hydroxylated MgO(111) slab bearing 13.1 bridging OH per nm², etch step *Mg + *OH + HF(g) → *Mg-F + H2O(g) (HF turning OH into H2O), lateral cell size: 0.91 nm² / r²SCAN+rVV10 / length of the new magnesium–fluorine bond in the reaction product 1.99 Å